Compound	Space group	Method	Remark	Energy of mixing from Ba2NiBiO6 and Sr2NiBiO6 in the Fm-3m structure [meV/atom]
tetragonal Ba₃SrNi₂Bi₂O₁₂	P4̄m2, #115	vdW-DF2	doubtful: it includes the strain energy of another functional's geometry	1.813